Simulation summary

r2SCAN on HSE06 geometries run on beta-Si₃N₄, germanium-on-silicon substitution (Ge(Si)), charge -1, spin 1/2, about Cs symmetry, nucleus: Si with 4 N at 1.71 to 1.74 Å, 5.88 Å from the atom with the most spin, mean of 2 alike (remark: this charge is never the stable one; the isotropic part lacks core polarization) finished: isotropic ²⁹Si hyperfine parameter A_iso = -16.5 MHz, b(²⁹Si) (A∥ = a + 2b) = -0.82 MHz
DD-PBE0 on HSE06 geometries run on diamond cubic Si in Fd-3m, B on Si's site next to N on Si's site, charge -1, spin 1/2, about C3v symmetry, nucleus: Si with 4 Si at 2.36 to 2.38 Å, 3.78 Å from the atom with the most spin, mean of 6 alike (remark: sensitive to the k-mesh; the isotropic part lacks core polarization) finished: isotropic ²⁹Si hyperfine parameter A_iso = -9.63 MHz, b(²⁹Si) (A∥ = a + 2b) = -1.02 MHz